Simulation summary

When an N atom (bonded to 2 C and Hf; one of 2 alike) of intact adsorbed Hf(NMe2)4 on amorphous HfO2 with 6.7 F per nm² (coverage 0.84 per nm²) is calculated with HSE06 ΔSCF on r2SCAN+rVV10 geometries (remark: its lab check passed, but had no case like this; one small patch, and a learned potential made the glass; the surface is metastable, as it has a lower form), the N 1s core-level binding energy (CLBE, from the surface's pre-adsorption vacuum level, aligned to one measured peak) is 403.82 eV.

When an N atom (bonded to H and 2 C, and to Zr of the surface) of intact adsorbed HNMe2 on clean monoclinic ZrO₂(1̄11) slab (adsorption density 0.75 nm⁻²) is calculated with HSE06 ΔSCF on r2SCAN+rVV10 geometries (remark: its lab check passed, but had no case like this), the N 1s core-level binding energy (CLBE, from the surface's pre-adsorption vacuum level, aligned to one measured peak) is 405.13 eV.

When an N atom (in H6NSi2; bonded to 2 Si, and to Ti of the surface) of the adsorbed product of the step SiH3(NSi2H6) → SiH3* + NSi2H6* on pristine TiN(100) (adsorption density 0.86 nm⁻²) is calculated with RPBE ΔSCF on r2SCAN+rVV10 geometries (remark: its lab check passed, but had no case like this; the program warned about the relaxation's electronic state; the product may have lower forms), the N 1s binding energy (referenced to the Fermi level, calibrated to one measured line) is 397.68 eV and the N 1s binding energy shift relative to the substrate peak is 0.47 eV.

When an N atom (bonded to 2 C and Si, and to Si of the surface; N-C 1.49 to 1.51 Å, N-Si 2.13 Å, N-surface Si 1.81 Å) of intact adsorbed SiH2(NEt2)2 on bare (0001)-oriented β-Si₃N₄ surface (adsorption density 0.67 nm⁻²) is calculated with HSE06 ΔSCF on r2SCAN+rVV10 geometries (remark: its lab check passed, but had no case like this; the surface is metastable, as it has a lower form; partly dissociated, with a bond stretched by over 18%; at best metastable, as a reacted form is lower), the N 1s core-level binding energy (CLBE, from the surface's pre-adsorption vacuum level, aligned to one measured peak) is 404.73 eV and the N 1s binding energy shift relative to the substrate peak is 2.08 eV.

We ran r2SCAN ΔSCF on r2SCAN+rVV10 geometries on an N atom (in C2H6N; bonded to 2 C, and to Si of the surface) of reacted HfCp(NMe2)3 (split into C9H17FHfN2 (with F from the slab, with no bond to the surface) and C2H6N (on Si)) on F/Si(100)-(2×1) (1 ML, one F per dimer atom) (adsorption density 0.85 nm⁻²) (remark: its lab check passed, but had no case like this; other products may be lower) and found that its N 1s core-level binding energy (CLBE, from the surface's pre-adsorption vacuum level, aligned to one measured peak) is 403.99 eV.

We ran r2SCAN ΔSCF on r2SCAN+rVV10 geometries on an N atom (bonded to 2 C and Zr, and to Al of the surface) of intact adsorbed Zr(NMe2)4 on amorphous Al2O3 with 7.2 OH per nm² (coverage 0.45 per nm²) (remark: its lab check passed, but had no case like this; one small patch, and a learned potential made the glass; the surface is metastable, as it has a lower form; at best metastable, as a reacted form is lower) and found that its N 1s core-level binding energy (CLBE, from the surface's pre-adsorption vacuum level, aligned to one measured peak) is 403.30 eV.

When an N atom (in C2H7GaN; bonded to 2 H and Ga; accepting an H bond from O) of the adsorbed product of the step O-GaEt2* + NH3 → O-GaEt(NH2)* + C2H6 (earlier: GaEt3 binds at O-H and loses Et as C2H6) on α-cristobalite SiO₂(101) with 4.9 Q³ silanols/nm² (adsorption density 0.61 nm⁻²) is calculated with HSE06 ΔSCF on r2SCAN+rVV10 geometries (remark: its lab check passed, but had no case like this; the product may have lower forms), the N 1s core-level binding energy (CLBE, from the surface's pre-adsorption vacuum level, aligned to one measured peak) is 404.39 eV.

When an N atom (in C12H31MoN4, which has no bond to the surface; bonded to H, 2 C and Mo) of reacted Mo(NtBu)2(NMe2)2 (turned into C12H31MoN4 (with H from the slab, with no bond to the surface)) on Ru(0001) surface with a monolayer of hydrogen adsorbed at fcc hollow sites (adsorption density 0.63 nm⁻²) is calculated with RPBE ΔSCF on r2SCAN+rVV10 geometries (remark: its lab check passed, but had no case like this; other products may be lower; a charge-transfer final state, so the main line may lie higher), the N 1s binding energy (referenced to the Fermi level, calibrated to one measured line) is 400.75 eV.

We ran r2SCAN ΔSCF on r2SCAN+rVV10 geometries on an N atom (bonded to 2 H and N, and to Al of the surface) of intact adsorbed N2H4 on bare Al(111) (coverage 0.91 per nm²) (remark: its lab check passed, but had no case like this) and found that its N 1s binding energy (referenced to the Fermi level, calibrated to one measured line) is 401.27 eV.

When an N atom (bonded to 2 C and Si, and to In of the surface) of intact adsorbed SiMe3(NMe2) on In₂O₃(111) (bixbyite, clean surface) (adsorption density 0.56 nm⁻²) is calculated with r2SCAN ΔSCF on r2SCAN+rVV10 geometries (remark: its lab check passed, but had no case like this), the N 1s core-level binding energy (CLBE, from the surface's pre-adsorption vacuum level, aligned to one measured peak) is 404.66 eV.

We ran PBEsol ΔSCF on r2SCAN+rVV10 geometries on a surface N atom (bonded to 3 Ga, and to Al of the adsorbate; level with the adsorbate-free surface's top heavy atom; one of 2 alike) beside reacted AlCl3 (split into AlCl2 (on Ga and N) and Cl (on Ga)) on pristine GaN(101̄0) (adsorption density 1.01 nm⁻²) (remark: its lab check passed, but had no case like this; other products may be lower) and found that its N 1s core-level binding energy (CLBE, from the surface's pre-adsorption vacuum level, aligned to one measured peak) is 401.98 eV and its N 1s binding energy shift relative to the substrate peak is -0.10 eV.

We ran r2SCAN ΔSCF on r2SCAN+rVV10 geometries on an N atom (in C2H6N; bonded to 2 C, and to 2 Cu of the surface) of the adsorbed product of the step SiMe3(NMe2) → SiMe3* + NMe2* on bare Cu(110) (coverage 0.93 per nm²) (remark: its lab check passed, but had no case like this; the product may have lower forms) and found that its N 1s binding energy (referenced to the Fermi level, calibrated to one measured line) is 397.68 eV.